Relaxed structures from a DFT study of these cases:
- an O vacancy with added H near the interface of amorphous HfO2 on amorphous SiO2
- an O vacancy near the interface of amorphous HfO2 on amorphous SiO2

They can include metastable forms and reference structures, such as a clean host or a free molecule. Learned potentials proposed many of the starting structures, and made any amorphous part.

A periodic cell (HHf40O149Si35, charge +1), relaxed in HSE06:
225
Lattice="11 0 0 0 11 0 0 0 24.3671" pbc="T T T"
O 7.035 3.681 0.075
Hf 8.056 7.369 0.14
Si 8.005 2.377 0.178
Hf 3.349 10.776 0.206
O 1.215 3.282 0.552
O 0.845 8.752 0.602
O 7.051 1.262 0.936
Hf 4.361 7.616 0.871
O 9.321 2.808 1.071
Hf 10.613 4.622 1.128
O 6.27 8.043 1.229
O 1.687 0.28 1.299
O 8.742 5.803 1.441
O 9.029 8.698 1.441
Hf 10.865 10.431 1.397
Hf 7.279 10.084 1.487
O 4.027 0.921 1.849
O 3.517 9.315 1.834
O 9.037 0.138 2.004
Hf 2.278 2.132 2.043
O 0.65 5.887 2.29
O 3.445 6.721 2.436
O 4.186 3.4 2.515
Hf 5.68 1.968 2.671
O 0.174 1.403 2.926
O 5.864 10.827 2.928
O 7.396 3.029 2.953
O 0.214 9.15 3.02
Hf 9.256 1.887 3.095
Hf 7.915 4.979 3.135
O 9.823 4.131 3.222
Hf 1.633 7.634 3.186
O 7.564 9.192 3.348
O 1.531 3.482 3.385
Hf 9.351 8.342 3.455
Hf 3.749 10.478 3.469
Hf 4.03 5.122 3.635
O 5.998 5.555 3.554
O 2.582 1.047 3.895
Hf 0.396 4.999 4.307
O 8.354 6.685 4.284
O 8.217 0.622 4.404
O 10.935 7.12 4.429
O 2.81 8.757 4.384
O 5.424 1.71 4.625
O 2.215 5.997 4.575
Hf 6.691 10.171 4.869
Hf 1.146 2.001 4.963
O 9.998 2.341 5.191
O 4.7 10.207 5.198
O 3.92 3.925 5.309
O 7.585 4.438 5.378
O 9.313 9.1 5.404
O 4.524 6.311 5.528
O 6.186 8.234 5.458
Hf 6.586 6.289 5.586
O 0.33 0.199 5.711
O 1.285 3.901 5.8
O 10.164 5.274 5.996
Hf 9.236 0.408 6.121
Hf 4.138 8.372 6.065
Hf 9.863 7.285 6.233
Hf 4.5 2.252 6.295
Hf 8.99 3.647 6.497
Hf 2.776 5.167 6.545
O 2.482 1.721 6.55
O 7.339 10.674 6.75
O 8.056 6.76 7.031
O 2.828 9.616 7.115
O 8.361 1.869 7.182
O 0.454 8.114 7.163
Hf 0.941 10.131 7.24
O 3.182 6.997 7.458
O 4.787 0.65 7.607
O 5.931 2.901 7.62
O 5.033 8.812 7.883
O 10.048 10.649 7.899
O 3.448 3.695 7.952
O 1.241 5.505 7.965
O 0.142 2.901 8.094
O 5.817 5.774 8.126
Hf 6.732 0.972 8.275
O 8.872 4.259 8.429
Hf 1.954 2.272 8.481
O 1.812 0.268 8.718
Hf 1.63 7.388 8.77
Hf 3.861 10.332 8.845
Hf 7.792 6.044 8.939
Hf 10.863 4.599 9.195
O 9.809 6.489 9.21
Hf 5.133 4.036 9.262
Hf 4.87 7.382 9.266
H 3.563 1.567 9.597
O 3.104 8.501 9.596
O 0.353 8.951 9.633
O 6.041 10.472 9.601
O 8.396 1.078 9.686
O 6.904 7.612 9.775
O 3.798 5.794 9.942
Hf 9.997 10.714 9.866
O 5.976 2.216 10.088
O 6.934 4.611 10.168
O 1.476 3.569 10.273
O 1.051 6.24 10.455
Hf 8.02 2.906 10.562
O 8.981 9.195 10.707
O 9.892 3.675 10.842
O 0.032 0.947 10.889
Hf 10.38 7.612 10.898
Hf 6.955 9.351 10.999
O 4.053 3.662 11.068
O 5.033 8.362 11.205
O 3.831 10.667 11.18
Hf 4.313 1.714 11.482
Hf 2.614 5.084 11.456
Hf 0.346 2.624 11.836
O 8.931 6.589 11.88
Si 4.11 9.356 12.115
O 7.405 10.88 12.157
O 2.43 1.899 12.334
O 7.946 2.419 12.417
O 0.36 7.818 12.556
O 7.213 8.175 12.942
O 5.54 1.578 12.962
O 1.003 4.345 12.959
O 3.454 5.92 13.033
O 2.886 8.74 12.954
Si 7.11 1.177 13.054
Si 8.358 7.035 13.301
O 5.209 9.752 13.284
O 0.318 1.877 13.683
Si 1.851 1.429 13.816
O 1.954 10.862 13.973
Si 0.039 7.592 14.11
Si 6.127 8.688 14.097
O 7.681 5.859 14.161
O 9.624 4.172 14.272
O 9.433 7.796 14.251
Si 2.28 9.356 14.344
Si 0.219 4.565 14.418
Si 4.303 6.06 14.393
O 5.31 7.35 14.398
O 7.569 0.918 14.572
O 5.062 4.639 14.609
O 0.41 6.141 14.669
O 2.778 2.162 14.887
O 0.945 8.658 14.899
Si 8.385 4.774 15.15
O 7.018 9.411 15.231
O 3.373 9.316 15.526
O 7.21 3.813 15.744
Si 7.692 10.835 15.74
O 0.692 3.856 15.786
O 3.476 6.302 15.778
Si 5.595 3.915 15.966
O 4.933 2.459 16.247
O 9.222 10.837 16.292
Si 3.388 2.003 16.374
O 9.099 5.493 16.402
O 0.299 1.426 16.826
O 3.104 0.515 16.895
O 6.829 0.281 17.017
Si 3.364 9.943 17.018
Si 0.885 2.937 17.097
O 5.065 4.809 17.227
Si 4.225 6.205 17.221
O 2.486 2.923 17.354
O 5.367 7.327 17.443
Si 10.024 0.637 17.463
O 4.785 9.821 17.686
Si 8.954 5.726 17.985
O 2.38 9.088 17.965
O 9.155 1.79 18.231
Si 6.175 10.384 18.168
O 7.67 6.582 18.292
O 3.134 6.509 18.374
O 0.158 3.457 18.451
O 10.241 6.527 18.519
O 7.032 9.061 18.53
Si 6.47 7.544 18.603
O 10.434 10.594 18.632
O 8.72 4.326 18.74
Si 9.688 3.091 19.049
Si 2.618 7.903 19.054
O 5.984 0.287 19.469
O 1.234 7.62 19.764
Si 10.697 7.232 19.888
O 5.913 7.166 20.076
Si 9.91 10.202 20.117
O 3.654 8.411 20.209
O 9.882 8.594 20.224
O 8.431 10.774 20.404
Si 7.027 0.515 20.66
O 9.668 2.869 20.667
O 7.203 2.099 20.809
O 10.505 6.178 21.109
Si 4.728 7.575 21.092
O 10.896 10.879 21.213
Si 8.36 2.861 21.628
O 3.948 6.287 21.68
O 7.818 4.329 22.015
O 6.348 10.944 21.997
O 5.415 8.482 22.272
Si 0.438 0.345 22.648
O 1.009 1.878 22.589
O 1.034 7.54 22.648
O 5.211 4.236 22.662
Si 10.681 6.596 22.662
O 2.607 4.125 22.764
Si 3.888 5.156 22.852
O 8.555 2.056 23.042
Si 6.16 9.727 22.999
O 1.742 10.304 22.975
Si 6.695 4.631 23.152
O 9.435 7.456 23.15
Si 1.982 2.821 23.496
O 6.783 6.155 23.593
Si 1.605 8.704 23.567
O 10.805 5.351 23.698
O 3.203 8.638 23.842
O 7.527 9.346 23.786
O 10.479 0.062 23.887
O 3.104 1.826 24.117
O 3.939 5.939 24.256
O 5.296 10.285 24.269

A periodic cell (HHf40O149Si35, net moment 1 μB), relaxed in HSE06:
225
Lattice="11 0 0 0 11 0 0 0 24.3671" pbc="T T T"
O 7.02 3.686 0.059
Hf 8.036 7.354 0.148
Si 7.978 2.375 0.181
Hf 3.345 10.769 0.215
O 1.204 3.272 0.552
O 0.851 8.752 0.618
O 7.018 1.266 0.931
Hf 4.338 7.594 0.89
O 9.293 2.805 1.068
Hf 10.583 4.607 1.139
O 6.247 8.017 1.204
O 1.683 0.278 1.284
O 9.019 8.706 1.403
Hf 10.85 10.446 1.418
O 8.716 5.825 1.489
Hf 7.26 10.088 1.47
O 3.511 9.305 1.837
O 4.013 0.91 1.858
O 9.004 0.141 1.968
Hf 2.268 2.123 2.048
O 0.648 5.855 2.274
O 4.152 3.384 2.53
O 3.435 6.706 2.457
Hf 5.653 1.959 2.715
O 0.136 1.338 2.894
O 5.835 10.807 2.932
O 7.37 3.024 2.969
O 0.18 9.137 3.006
Hf 9.223 1.874 3.094
O 9.808 4.116 3.214
Hf 7.899 4.976 3.212
Hf 1.598 7.619 3.182
O 7.527 9.148 3.293
O 1.481 3.435 3.387
Hf 9.315 8.297 3.405
Hf 3.725 10.462 3.479
O 5.981 5.513 3.621
Hf 4.013 5.101 3.678
O 2.549 1.022 3.893
Hf 0.383 4.972 4.31
O 8.348 6.675 4.328
O 8.17 0.594 4.352
O 10.912 7.096 4.379
O 2.747 8.76 4.391
O 5.358 1.694 4.645
O 2.186 5.966 4.573
Hf 6.655 10.099 4.844
Hf 1.116 1.952 4.968
O 9.994 2.312 5.151
O 4.663 10.175 5.208
O 3.869 3.875 5.319
O 9.262 9.097 5.314
O 7.638 4.434 5.423
O 6.123 8.163 5.394
O 4.478 6.262 5.558
O 0.292 0.157 5.699
Hf 6.54 6.237 5.699
O 1.262 3.853 5.803
O 10.178 5.286 6
Hf 9.203 0.336 6.066
Hf 4.074 8.341 6.076
Hf 9.825 7.294 6.186
Hf 4.456 2.203 6.358
Hf 9.067 3.616 6.542
O 2.412 1.631 6.61
Hf 2.74 5.128 6.566
O 7.288 10.659 6.683
O 8.377 1.836 7.129
O 8.057 6.803 7.052
O 0.419 8.067 7.12
O 2.774 9.635 7.298
Hf 0.858 10.097 7.261
O 3.08 7 7.374
O 4.832 0.625 7.621
O 5.923 2.911 7.606
O 5.082 8.681 7.803
O 9.845 10.406 7.788
O 3.419 3.641 7.948
O 0.025 3.007 8.028
O 1.238 5.469 8.012
O 5.851 5.764 8.056
Hf 6.771 0.974 8.22
O 8.838 4.265 8.45
Hf 1.798 2.264 8.466
Hf 1.636 7.392 8.749
O 1.028 0.439 8.771
Hf 7.783 6.026 8.929
Hf 4.13 10.142 8.927
Hf 5.115 4.029 9.24
Hf 10.823 4.638 9.244
O 9.788 6.49 9.271
Hf 4.915 7.405 9.374
O 6.241 10.448 9.521
O 8.457 1.157 9.638
H 3.329 1.366 9.59
O 0.4 8.938 9.575
O 3.12 8.403 9.657
O 6.954 7.579 9.836
Hf 10.111 10.796 9.763
O 3.826 5.751 9.919
O 5.921 2.18 10.08
O 6.895 4.597 10.166
O 1.404 3.531 10.268
O 1.059 6.244 10.472
Hf 7.993 2.894 10.586
O 9.072 9.286 10.685
O 9.848 3.692 10.888
Hf 10.407 7.671 10.899
O 3.986 3.616 11.021
Hf 7.049 9.34 10.969
O 10.826 0.911 11.167
O 3.986 10.609 11.204
Hf 2.611 5.083 11.435
O 5.127 8.304 11.378
Hf 4.284 1.684 11.454
Hf 0.303 2.628 11.882
O 8.973 6.653 11.915
O 7.275 10.895 12.147
Si 4.204 9.339 12.215
O 2.401 1.84 12.335
O 7.867 2.421 12.447
O 0.378 7.869 12.573
O 5.455 1.608 12.988
O 1.042 4.361 12.962
O 3.494 5.924 12.997
O 7.276 8.233 13.003
O 2.906 8.789 12.991
Si 7.02 1.181 13.068
Si 8.402 7.075 13.339
O 5.204 9.773 13.45
Si 1.853 1.445 13.846
O 0.345 1.975 13.777
Si 0.074 7.599 14.122
O 1.891 10.88 14.06
O 7.722 5.877 14.174
Si 6.169 8.688 14.156
O 9.654 4.171 14.273
O 9.476 7.808 14.309
Si 0.254 4.559 14.419
Si 4.332 6.059 14.363
O 5.363 7.328 14.41
Si 2.287 9.38 14.38
O 7.499 0.891 14.579
O 5.077 4.632 14.595
O 0.437 6.138 14.658
O 2.823 2.168 14.892
O 0.983 8.635 14.943
Si 8.415 4.778 15.147
O 7.059 9.38 15.317
O 3.381 9.34 15.562
O 7.23 3.827 15.741
O 3.487 6.307 15.741
O 0.716 3.89 15.814
Si 7.693 10.838 15.764
Si 5.615 3.928 15.958
O 4.961 2.474 16.269
O 9.235 10.89 16.284
Si 3.414 2.022 16.386
O 9.134 5.473 16.412
O 3.124 0.544 16.933
O 0.324 1.45 16.853
Si 3.367 9.969 17.046
O 6.852 0.283 17.058
Si 0.909 2.963 17.116
O 5.076 4.834 17.208
Si 4.222 6.222 17.19
O 2.512 2.949 17.363
O 5.354 7.348 17.439
Si 10.037 0.666 17.468
O 4.786 9.831 17.715
Si 8.96 5.733 17.985
O 2.372 9.119 17.988
O 9.173 1.818 18.242
Si 6.18 10.381 18.194
O 3.116 6.522 18.332
O 7.657 6.577 18.251
O 0.18 3.478 18.474
O 10.232 6.552 18.523
Si 6.462 7.535 18.6
O 7.026 9.052 18.563
O 10.427 10.607 18.63
O 8.738 4.347 18.769
Si 2.614 7.907 19.044
Si 9.709 3.111 19.068
O 5.98 0.285 19.493
O 1.24 7.611 19.769
Si 10.699 7.239 19.898
O 5.908 7.128 20.067
Si 9.914 10.212 20.119
O 3.662 8.396 20.192
O 9.892 8.605 20.229
O 8.434 10.778 20.408
Si 7.032 0.52 20.674
O 9.682 2.876 20.683
O 7.215 2.104 20.8
O 10.501 6.181 21.112
Si 4.728 7.562 21.083
O 10.904 10.886 21.211
Si 8.364 2.863 21.634
O 3.937 6.286 21.683
O 7.815 4.33 22.005
O 6.356 10.958 22.013
O 5.414 8.494 22.239
O 1.01 1.869 22.59
O 5.202 4.231 22.639
Si 0.44 0.336 22.656
Si 10.66 6.591 22.672
O 1.016 7.532 22.665
O 2.597 4.117 22.759
Si 3.879 5.147 22.85
O 8.54 2.054 23.045
Si 6.152 9.724 22.994
O 1.741 10.29 22.974
Si 6.684 4.63 23.136
O 9.409 7.448 23.143
Si 1.978 2.813 23.502
O 6.769 6.155 23.564
Si 1.6 8.695 23.581
O 10.768 5.341 23.702
O 3.2 8.62 23.844
O 7.513 9.333 23.776
O 10.476 0.05 23.886
O 3.107 1.821 24.111
O 3.929 5.919 24.258
O 5.29 10.281 24.264

A periodic cell (HHf40O149Si35, charge -1), relaxed in HSE06:
225
Lattice="11 0 0 0 11 0 0 0 24.3671" pbc="T T T"
O 7.051 3.677 0.076
Si 8.016 2.373 0.206
Hf 8.028 7.361 0.204
Hf 3.35 10.801 0.214
O 1.226 3.299 0.561
O 0.891 8.78 0.697
O 7.036 1.269 0.932
Hf 4.334 7.616 0.873
O 9.322 2.787 1.108
Hf 10.57 4.608 1.173
O 6.238 8.051 1.218
O 1.681 0.358 1.285
O 8.704 5.816 1.517
O 8.999 8.7 1.463
Hf 7.267 10.102 1.507
Hf 10.868 10.504 1.497
O 4.031 0.945 1.85
O 3.558 9.358 1.801
O 8.991 0.145 2.012
Hf 2.318 2.181 2.065
O 0.645 5.852 2.282
O 3.411 6.73 2.421
O 4.138 3.423 2.528
Hf 5.664 1.989 2.701
O 5.85 10.849 2.936
O 0.081 1.244 3.002
O 7.365 3.06 2.981
O 0.182 9.171 3.057
Hf 9.208 1.886 3.167
O 9.79 4.12 3.244
Hf 1.571 7.62 3.182
Hf 7.892 5.014 3.279
O 1.416 3.41 3.38
O 7.509 9.172 3.355
Hf 9.311 8.364 3.486
Hf 3.733 10.484 3.47
O 5.975 5.574 3.633
Hf 4.02 5.168 3.671
O 2.537 1.033 3.877
Hf 0.371 4.953 4.335
O 2.809 8.744 4.326
O 8.185 0.612 4.41
O 8.355 6.722 4.37
O 10.897 7.092 4.378
O 5.381 1.741 4.623
O 2.166 5.984 4.561
Hf 6.648 10.149 4.9
Hf 1.101 1.911 5.015
O 9.96 2.34 5.223
O 4.657 10.221 5.205
O 3.897 3.954 5.304
O 9.308 9.128 5.412
O 7.603 4.485 5.457
O 4.427 6.348 5.53
O 6.12 8.217 5.518
O 1.282 3.859 5.795
Hf 6.495 6.276 5.788
O 0.275 0.203 5.919
O 10.155 5.255 6.016
Hf 4.051 8.413 6.094
Hf 9.168 0.399 6.175
Hf 9.83 7.257 6.198
Hf 4.509 2.297 6.333
O 2.492 1.734 6.542
Hf 8.989 3.629 6.623
Hf 2.744 5.175 6.555
O 7.277 10.693 6.704
O 2.655 9.639 7.047
O 8.06 6.864 7.072
O 0.431 7.996 7.121
O 8.237 1.879 7.162
O 3.18 7.008 7.494
Hf 0.722 10.021 7.494
O 4.824 0.688 7.592
O 5.861 3.064 7.594
O 3.376 3.721 7.947
O 4.958 8.944 7.915
O 10.996 2.975 8.03
O 1.216 5.463 7.964
O 5.838 5.916 7.978
O 9.877 10.697 8.039
Hf 6.724 0.93 8.426
Hf 1.832 2.315 8.416
O 8.775 4.334 8.523
O 1.707 0.316 8.714
Hf 3.675 10.437 8.73
Hf 1.609 7.329 8.79
Hf 7.76 6.197 8.967
Hf 5.09 4.085 9.244
Hf 10.808 4.64 9.251
O 9.79 6.522 9.26
Hf 4.778 7.496 9.31
O 7.498 10.285 9.305
H 3.415 1.51 9.515
O 0.377 8.857 9.49
O 3.023 8.588 9.572
O 8.394 1.597 9.652
O 6.803 7.686 9.835
O 3.804 5.811 9.939
O 5.985 2.371 10.046
Hf 9.405 10.851 9.984
O 5.246 10.935 10.099
O 1.43 3.494 10.208
O 6.794 4.842 10.191
O 1.065 6.169 10.458
Hf 7.967 3.218 10.641
O 10.801 0.879 10.899
O 9.928 3.738 10.912
Hf 10.421 7.694 10.921
O 3.98 3.542 10.993
O 9.018 9.1 10.95
Hf 6.83 9.444 11.001
O 4.918 8.503 11.176
Hf 4.38 1.488 11.321
Hf 2.621 4.989 11.431
Hf 0.35 2.499 11.773
O 7.687 0.053 11.93
O 9.09 6.474 11.913
O 2.429 1.718 12.246
Si 4.04 9.606 12.151
O 7.889 2.596 12.483
O 0.495 7.878 12.551
O 5.591 1.478 12.83
Si 7.187 1.215 12.945
O 1.049 4.26 12.915
O 7.308 8.119 12.864
O 3.473 5.873 12.979
O 3.09 8.7 13.166
O 5.46 9.778 13.158
Si 8.467 7.016 13.271
O 0.362 1.831 13.657
Si 1.889 1.341 13.759
Si 6.228 8.64 14.004
Si 0.136 7.573 14.079
O 1.915 10.797 14.11
O 7.749 5.888 14.178
O 9.529 7.801 14.221
O 9.64 4.136 14.263
Si 0.245 4.51 14.343
Si 4.327 6.08 14.316
O 5.359 7.343 14.327
O 7.617 0.827 14.456
Si 2.359 9.311 14.462
O 5.094 4.666 14.576
O 0.444 6.084 14.579
O 2.818 2.108 14.829
O 1.045 8.542 14.988
Si 8.425 4.772 15.14
O 7.119 9.311 15.183
O 0.695 3.831 15.74
O 7.228 3.837 15.745
O 3.501 6.347 15.707
O 3.432 9.339 15.676
Si 7.679 10.783 15.66
Si 5.611 3.963 15.94
O 4.932 2.52 16.237
Si 3.396 2.029 16.331
O 9.16 10.844 16.341
O 9.144 5.463 16.414
O 6.678 0.223 16.843
O 0.271 1.425 16.826
O 3.158 0.569 16.954
Si 0.87 2.937 17.059
Si 4.249 6.283 17.146
Si 3.357 9.997 17.139
O 5.083 4.881 17.189
O 2.471 2.943 17.302
O 5.399 7.402 17.362
Si 10 0.646 17.475
O 4.715 9.846 17.94
Si 8.953 5.73 17.982
O 2.313 9.169 18.058
Si 6.176 10.419 18.129
O 7.67 6.607 18.25
O 9.134 1.799 18.252
O 3.167 6.598 18.307
O 0.139 3.469 18.415
Si 6.481 7.596 18.544
O 7.066 9.108 18.474
O 10.227 6.524 18.552
O 10.45 10.621 18.649
O 8.703 4.341 18.76
Si 9.682 3.108 19.05
Si 2.61 7.93 19.072
O 6.136 0.417 19.369
O 1.254 7.537 19.786
Si 10.704 7.217 19.92
O 5.902 7.225 20.011
Si 9.955 10.215 20.139
O 9.931 8.607 20.235
O 3.624 8.411 20.252
O 8.482 10.783 20.438
Si 7.08 0.533 20.647
O 9.689 2.894 20.671
O 7.237 2.109 20.868
Si 4.738 7.574 21.079
O 10.486 6.186 21.152
O 10.93 10.886 21.245
O 3.99 6.254 21.642
Si 8.399 2.881 21.662
O 6.334 10.885 21.905
O 7.839 4.346 22.032
O 5.431 8.451 22.27
O 0.997 1.881 22.624
Si 0.432 0.346 22.704
O 2.607 4.127 22.745
O 5.225 4.221 22.666
Si 10.633 6.605 22.712
O 0.978 7.562 22.718
Si 3.9 5.146 22.838
Si 6.161 9.722 22.979
O 1.733 10.306 23.019
O 8.603 2.077 23.07
Si 6.704 4.631 23.167
O 9.38 7.462 23.174
Si 1.987 2.831 23.511
O 6.771 6.151 23.61
Si 1.591 8.712 23.632
O 10.746 5.35 23.732
O 3.196 8.624 23.834
O 7.509 9.357 23.796
O 10.471 0.046 23.932
O 3.136 1.849 24.091
O 3.932 5.939 24.231
O 5.274 10.334 24.197

A periodic cell (HHf40O149Si35, charge -1), relaxed in HSE06:
225
Lattice="11 0 0 0 11 0 0 0 24.3671" pbc="T T T"
O 6.999 3.677 0.044
Hf 8.03 7.337 0.15
Si 7.945 2.357 0.184
Hf 3.345 10.775 0.229
O 1.225 3.221 0.575
O 0.823 8.72 0.629
O 6.983 1.246 0.908
Hf 4.32 7.591 0.899
O 9.262 2.793 1.067
Hf 10.575 4.574 1.146
O 1.66 0.237 1.246
O 6.237 7.989 1.191
O 9.003 8.689 1.402
Hf 10.809 10.429 1.431
O 8.711 5.789 1.47
Hf 7.225 10.084 1.471
O 3.95 0.903 1.91
O 3.532 9.301 1.857
O 8.95 0.121 1.976
Hf 2.155 2.046 2.144
O 0.63 5.816 2.286
O 3.409 6.682 2.438
O 4.102 3.368 2.546
O 0.097 1.276 2.776
Hf 5.593 1.958 2.787
O 7.352 2.967 2.987
O 0.154 9.113 3.014
O 5.826 10.816 2.964
Hf 9.215 1.846 3.116
O 9.793 4.081 3.216
Hf 7.891 4.931 3.199
Hf 1.58 7.59 3.196
O 7.493 9.12 3.278
Hf 9.284 8.263 3.407
O 1.406 3.36 3.466
Hf 3.712 10.436 3.524
O 5.974 5.443 3.613
Hf 3.993 5.085 3.671
O 2.468 0.95 3.974
Hf 0.359 4.946 4.346
O 8.309 6.632 4.284
O 8.196 0.56 4.391
O 10.886 7.085 4.394
O 2.789 8.697 4.377
O 2.161 5.961 4.559
O 5.261 1.697 4.7
Hf 6.673 10.063 4.862
Hf 1.141 1.945 5.16
O 10.026 2.291 5.162
O 4.681 10.121 5.23
O 3.788 3.828 5.269
O 9.204 9.08 5.297
O 7.669 4.39 5.45
O 6.159 8.123 5.428
O 4.486 6.219 5.52
Hf 6.575 6.187 5.696
O 0.309 0.137 5.815
O 1.23 3.887 5.851
O 10.156 5.303 6.03
Hf 9.242 0.274 6.098
Hf 4.104 8.28 6.071
Hf 9.87 7.334 6.225
Hf 4.374 2.258 6.457
Hf 9.12 3.588 6.592
Hf 2.762 5.103 6.583
O 7.261 10.665 6.7
O 2.358 1.675 6.783
O 8.081 6.803 7.037
O 0.435 8.109 7.133
O 8.426 1.796 7.155
O 2.748 9.339 7.243
O 3.335 6.879 7.523
Hf 0.9 10.203 7.497
O 4.814 0.61 7.623
O 5.952 2.859 7.645
O 5.12 8.729 7.838
O 9.73 10.218 7.801
O 3.561 3.787 7.885
O 1.241 5.596 7.945
O 5.909 5.769 8.028
O 0.021 3.087 8.051
Hf 6.772 0.971 8.208
O 8.822 4.259 8.501
Hf 1.747 7.49 8.642
Hf 1.529 1.922 8.817
O 2.238 0.053 8.87
Hf 7.834 6.054 8.916
Hf 4.017 10.213 8.86
Hf 10.904 4.717 9.201
O 9.827 6.551 9.228
Hf 5.095 4.009 9.269
Hf 4.967 7.344 9.262
O 0.498 9.063 9.521
O 6.214 10.459 9.54
O 8.441 1.24 9.644
Hf 10.036 10.95 9.627
H 3.449 1.894 9.66
O 3.254 8.412 9.682
O 6.986 7.619 9.777
O 3.923 5.758 9.948
O 5.963 2.24 10.142
O 6.875 4.685 10.185
O 1.434 3.708 10.335
O 1.153 6.375 10.399
O 0.275 1.267 10.512
Hf 7.994 3.019 10.546
O 9.148 9.35 10.656
Hf 10.492 7.767 10.806
O 9.859 3.79 10.893
Hf 7.124 9.379 10.929
O 4.066 3.731 11.175
O 5.185 8.424 11.223
O 3.979 10.716 11.162
Hf 2.655 5.177 11.409
Hf 4.32 1.781 11.496
Hf 0.307 2.759 11.845
O 9.034 6.718 11.833
Si 4.23 9.406 12.099
O 7.38 10.907 12.15
O 2.415 1.916 12.326
O 7.975 2.438 12.403
O 0.416 7.861 12.532
O 7.282 8.238 12.933
O 2.958 8.802 12.894
Si 7.116 1.213 13.039
O 5.553 1.636 13
O 1.022 4.35 13.037
O 3.446 6.019 13.026
Si 8.434 7.1 13.251
O 5.229 9.793 13.358
O 0.262 1.816 13.611
Si 1.813 1.431 13.77
O 1.968 10.875 13.973
O 7.743 5.894 14.076
Si 0.088 7.621 14.076
Si 6.184 8.717 14.082
O 9.488 7.84 14.245
O 9.647 4.186 14.319
Si 2.338 9.37 14.29
Si 4.325 6.117 14.358
O 5.381 7.364 14.385
Si 0.234 4.601 14.469
O 7.599 0.929 14.56
O 5.052 4.675 14.56
O 0.421 6.177 14.693
O 2.684 2.183 14.887
O 1.02 8.659 14.872
Si 8.38 4.827 15.118
O 7.073 9.41 15.243
O 3.415 9.32 15.493
O 7.199 3.857 15.69
Si 7.721 10.847 15.724
O 0.677 3.889 15.85
O 3.513 6.355 15.757
Si 5.582 3.933 15.902
O 4.918 2.473 16.162
Si 3.378 2.008 16.331
O 9.25 10.844 16.288
O 9.026 5.579 16.393
O 0.323 1.421 16.843
O 3.144 0.516 16.865
O 6.858 0.278 17.014
Si 3.391 9.941 16.979
Si 0.905 2.931 17.126
O 5.052 4.798 17.184
Si 4.251 6.217 17.196
O 2.509 2.913 17.359
O 5.427 7.296 17.441
Si 10.047 0.625 17.47
O 4.81 9.797 17.651
O 2.399 9.099 17.935
Si 8.958 5.728 17.989
Si 6.192 10.369 18.149
O 9.175 1.772 18.239
O 3.157 6.527 18.345
O 7.702 6.569 18.425
O 0.192 3.421 18.499
O 10.266 6.497 18.517
O 7.043 9.048 18.537
Si 6.482 7.533 18.64
O 10.444 10.575 18.636
O 8.747 4.295 18.685
Si 2.622 7.915 19.029
Si 9.703 3.071 19.061
O 5.979 0.267 19.451
O 1.238 7.62 19.732
Si 10.708 7.212 19.892
O 5.876 7.162 20.089
Si 9.909 10.182 20.122
O 3.638 8.418 20.197
O 9.885 8.572 20.214
O 8.421 10.744 20.386
Si 7.017 0.483 20.653
O 9.651 2.863 20.673
O 7.199 2.067 20.788
O 10.528 6.16 21.111
Si 4.685 7.567 21.103
O 10.879 10.868 21.218
Si 8.336 2.837 21.632
O 3.892 6.277 21.669
O 7.784 4.307 21.979
O 6.328 10.909 21.978
O 5.368 8.477 22.27
O 0.974 1.852 22.612
O 5.184 4.236 22.616
Si 0.414 0.315 22.674
Si 10.67 6.565 22.681
O 1.018 7.517 22.67
O 2.583 4.093 22.774
Si 3.853 5.138 22.846
O 8.513 2.039 23.041
Si 6.139 9.704 23.003
O 1.71 10.268 22.974
Si 6.667 4.622 23.124
O 9.407 7.411 23.138
Si 1.988 2.768 23.515
O 6.77 6.147 23.539
Si 1.581 8.686 23.6
O 10.781 5.312 23.704
O 7.507 9.312 23.762
O 10.435 0.019 23.887
O 3.182 8.623 23.86
O 3.141 1.75 24.011
O 3.92 5.922 24.242
O 5.298 10.271 24.278
